DFT results

When rhombohedral SrBaF2 (#166) is calculated with r²SCAN-L, the theoretical bandgap is 0.00 eV.
When CoRh3S8 (R-3m) is calculated with v2-sregTM, the theoretical bandgap is 0.00 eV.